Simulation summary

MoF6 on Ta-ended bare θ-TaN(0001), coverage 1.12 per nm², intact | vdW-DF2 (remark: partly dissociated, with a bond stretched by over 18%; the surface is metastable, as it has a lower form; at best metastable, as a reacted form is lower in r2SCAN+rVV10) | minimum F-Ta distance between adsorbate F and surface Ta: 2.02 Å